Q: What does rev-vdW-DF2 give for Ta(CH<sub>3</sub>O)<sub>5</sub> on Si-terminated TaSi<sub>2</sub>(10-12) (remark: this method missed its lab check on binding energies)?
A: The ΔG of adsorption at 200 °C and a pressure of 10 Pa, harmonic adsorbate model is 0.03 eV, the ΔG of adsorption at 300 °C and a pressure of 10 Pa, harmonic adsorbate model is 0.38 eV and the ΔG of adsorption at 400 °C and a pressure of 10 Pa, harmonic adsorbate model is 0.73 eV.

Task: estimate the RPBE//rev-vdW-DF2 result for CH<sub>3</sub>CH<sub>2</sub>O(ads) → CH<sub>3</sub>CHO(ads) + H(ads) on the Rh(111) surface.
Answer: E<sub>TS</sub> − E<sub>IS</sub>, with the adsorbed reactant as initial state 0.70 eV